According to r²SCAN+U, Ca6VO8 in I4/mmm has a heat of formation of -3.15 eV per atom.

At the r2SCAN level, Ti2VAg in P4/mmm, tetragonal shows a heat of formation of 0.01 eV per atom.